Computed values

interfacial Mn in the Ir(111)/SiO2(0001) coincidence interface (crystalline SiO2, α-quartz structure, O-terminated), 0.83 nm² of interface per solute atom, surface cell ratio 13:4, relative rotation 13.9°, residual SiO2 strain -0.4% / -0.4%
functional: DFT-PBEsol
remark: the same calculation in r2SCAN missed its lab check; an idealized interface, with no sites tried inside the SiO2; the partner has distorted; the fracture surfaces are metastable; the bare oxygen-rich face may have a lower form
Rice-Wang embrittlement energy per solute atom, signed negative for embrittlers and positive for cohesion enhancers, solute ending up on the Ir fracture surface: 0.89 eV

Rh in bcc Mo at the Σ = 3 symmetric tilt boundary, GB plane (111), rotation axis [1-10], one segregated atom for every 0.69 nm² of boundary
functional: DFT-PBEsol
remark: only its sign in r2SCAN was checked against measurements
Rice-Wang change in work of separation per solute atom, solute at its most stable site on either fracture surface (negative if embrittling): 0.16 eV

F at the coincidence interface of Ru(0001) with two sheets of graphene, one solute atom per 0.82 nm², matched at 13:16 surface cells, rotated by 13.9°, graphene strained by -1% and -1%
functional: RPBE+D4
remark: the same calculation in r2SCAN missed its lab check; an idealized interface, with no sites tried inside the graphene; its dispersion energy is unsure; its electronic state is unsure
Rice-Wang embrittlement energy per solute atom, signed negative for embrittlers and positive for cohesion enhancers, solute ending up on the Ru fracture surface: -2.12 eV

Mn-substituted Mo site at the tetragonal MoSi2(110)–β-Si3N4(0001) coincidence-lattice interface, 0.53 nm² of interface per solute atom, surface cell ratio 3:1, relative rotation 29.9°, residual Si3N4 strain 3.1% / 2.8%
functional: RPBE
remark: the same calculation in r2SCAN missed its lab check; an idealized interface, with no sites tried inside the Si3N4; the fracture surfaces are metastable; includes a transfer of charge that parted faces wouldn't have
solute-induced change in the work of separation per solute atom in the Rice-Wang model, solute on the Si3N4 side after fracture (negative = embrittling): 1.96 eV

fcc Cu Σ19(331)[1-10] STGB containing a solute Mg atom, one segregated atom for every 1.11 nm² of boundary
functional: DFT (r2SCAN)
remark: only its sign was checked against measurements
Rice-Wang change in work of separation per solute atom, solute at its most stable site on either fracture surface (negative if embrittling): -0.42 eV
change in work of separation per area, solute in the most favourable surface site on either side of the fracture: -0.06 J/m2

Zn at the coincidence interface of Mo(110) with Ti-terminated TiN(111), one solute atom per 0.98 nm², matched at 14:13 surface cells, rotated by 0.8°, TiN strained by 0.2% and -2.7%
functional: DFT (r2SCAN)
remark: this method missed its lab check; an idealized interface, with no sites tried inside the TiN
Rice-Wang embrittlement energy per solute atom, signed negative for embrittlers and positive for cohesion enhancers, solute ending up on the Mo fracture surface: -0.68 eV
work of separation with solute minus that without, per area (solute on the Mo side of the fracture): -0.11 J/m2

Sn at the Σ5 (001) twist grain boundary in fcc Ir, one segregated atom for every 0.74 nm² of boundary
functional: DFT (r2SCAN)
remark: only its sign was checked against measurements
ΔW_sep per solute atom (Rice-Wang), as-cleaved solute site, negative for embrittlement: -1.61 eV
ΔW_sep per unit area, no solute redistribution after cleavage: -0.35 J/m2

interstitial O at the Σ5 (210)[001] symmetric tilt grain boundary in rock-salt TiN, one solute atom per 0.80 nm²
functional: DFT-PBEsol
remark: not checked against measurements
Rice-Wang change in work of separation per solute atom, solute at its most stable site on either fracture surface (negative if embrittling): -1.09 eV

Al substituting for W at the coincidence interface of tetragonal WSi2(110) with Si-terminated 3C-SiC(111), 0.71 nm² of interface per solute atom, surface cell ratio 4:9, relative rotation 0.2°, residual SiC strain -1.7% / -2.5%
functional: DFT (r2SCAN)
remark: this method missed its lab check; an idealized interface, with no sites tried inside the SiC
solute-induced change in the work of separation per solute atom in the Rice-Wang model, solute on the WSi2 side after fracture (negative = embrittling): -1.38 eV
change in work of separation per unit area, solute on the WSi2 fracture surface: -0.31 J/m2

Zr substituting for Al at the Σ5 (310)[001] symmetric tilt grain boundary in RhAl with the CsCl structure, one segregated atom for every 0.84 nm² of boundary
functional: RPBE
remark: not checked against measurements
ΔW_sep per solute atom (Rice-Wang), as-cleaved solute site, negative for embrittlement: 0.23 eV

Mo substituting for Si at the coincidence interface of Si-terminated CoSi2(111) with N-terminated WC-type TaN(0001), one solute atom per 0.86 nm², matched at 7:12 surface cells, rotated by 10.9°, TaN strained by -2.2% and -2.2%
functional: DFT (r2SCAN)
remark: this method missed its lab check; an idealized interface, with no sites tried inside the TaN; a lower structure may exist; the clean interface may be only metastable; the conductor would break within itself first; the fracture surfaces are metastable
solute-induced change in the work of separation per solute atom in the Rice-Wang model, solute on the TaN side after fracture (negative = embrittling): 0.02 eV
change in work of separation per unit area, solute on the TaN fracture surface: 0.00 J/m2

C in bcc W at the Σ = 3 symmetric tilt boundary, GB plane (112), rotation axis [1-10], one segregated atom for every 0.74 nm² of boundary
functional: DFT-PBEsol
remark: only its sign in r2SCAN was checked against measurements
ΔW_sep per solute atom (Rice-Wang), as-cleaved solute site, negative for embrittlement: -0.15 eV

Mo at the coincidence interface of Cu(111) with Ta-terminated WC-type TaN(0001), one solute atom per 0.66 nm², matched at 4:3 surface cells, rotated by 30°, TaN strained by -0.6% and -0.6%
functional: DFT (r2SCAN)
remark: this method missed its lab check; an idealized interface, with no sites tried inside the TaN; the host has moments that may be an artifact; the conductor would break within itself first
solute-induced change in the work of separation per solute atom in the Rice-Wang model, solute on the TaN side after fracture (negative = embrittling): 0.25 eV
change in work of separation per unit area, solute on the TaN fracture surface: 0.06 J/m2

Pd substituting for Cu at the (211) twin boundary in θ-CuAl2, one solute atom per 0.74 nm²
functional: RPBE
remark: not checked against measurements
Rice-Wang change in work of separation per solute atom, solute at its most stable site on either fracture surface (negative if embrittling): -0.01 eV

Σ3 (111)[1-10] symmetric tilt CSL boundary in CsCl-type RuAl with Al substituted by Ag, one segregated atom for every 0.62 nm² of boundary
functional: DFT (r2SCAN)
remark: not checked against measurements; the fracture surfaces are metastable
Rice-Wang change in work of separation per solute atom, solute at its most stable site on either fracture surface (negative if embrittling): -0.91 eV
change in work of separation per area, solute in the most favourable surface site on either side of the fracture: -0.24 J/m2
ΔE_seg,surf vs substitutional site in bulk RuAl, most stable site on either fracture surface, negative if bound: -2.24 eV

Ru at the Rh/TiN coincidence phase boundary with (111) planes facing each other and N-terminated TiN, 1.00 nm² of interface per solute atom, surface cell ratio 16:13, relative rotation 13.9°, residual TiN strain -0.4% / -0.4%
functional: DFT-PBEsol
remark: the same calculation in r2SCAN missed its lab check; an idealized interface, with no sites tried inside the TiN
solute-induced change in the work of separation per solute atom in the Rice-Wang model, solute on the TiN side after fracture (negative = embrittling): 0.53 eV

Si-site Cl at the coincidence heterointerface of NiSi2(111) (Si termination) with TaN(0001) (WC prototype, Ta termination), 0.88 nm² of interface per solute atom, surface cell ratio 7:12, relative rotation 10.9°, residual TaN strain -1% / -1%
functional: DFT (r2SCAN)
remark: this method missed its lab check; an idealized interface, with no sites tried inside the TaN; the host has moments that may be an artifact; the conductor would break within itself first
solute-induced change in the work of separation per solute atom in the Rice-Wang model, solute on the TaN side after fracture (negative = embrittling): -4.39 eV
change in work of separation per unit area, solute on the TaN fracture surface: -0.80 J/m2

Ru segregant at the coincidence interface between Rh(111) and β-Si3N4(0001), 1.56 nm² of interface per solute atom, surface cell ratio 25:3, relative rotation 30°, residual Si3N4 strain 2% / 2%
functional: DFT-PBEsol
remark: the same calculation in r2SCAN missed its lab check; an idealized interface, with no sites tried inside the Si3N4; the fracture surfaces are metastable; includes a transfer of charge that parted faces wouldn't have
solute-induced change in the work of separation per solute atom in the Rice-Wang model, solute on the Si3N4 side after fracture (negative = embrittling): 1.87 eV

Mo at the Cu/TiN coincidence phase boundary with (111) planes facing each other and Ti-terminated TiN, 0.66 nm² of interface per solute atom, surface cell ratio 4:3, relative rotation 30°, residual TiN strain -2.4% / -2.4%
functional: RPBE
remark: the same calculation in r2SCAN missed its lab check; an idealized interface, with no sites tried inside the TiN; the conductor would break within itself first
solute-induced change in the work of separation per solute atom in the Rice-Wang model, solute on the TiN side after fracture (negative = embrittling): 1.04 eV

Si on the Cu site at the CSL interface between Al-terminated θ-CuAl2(001) and N-terminated TaN(0001) in the WC structure, 1.08 nm² of interface per solute atom, surface cell ratio 3:15, relative rotation 15°, residual TaN strain 0.1% / -3.7%
functional: DFT-PBEsol
remark: the same calculation in r2SCAN missed its lab check; an idealized interface, with no sites tried inside the TaN; may depend strongly on the coverage; the conductor would break within itself first; the fracture surfaces are metastable
solute-induced change in the work of separation per solute atom in the Rice-Wang model, solute on the CuAl2 side after fracture (negative = embrittling): -0.04 eV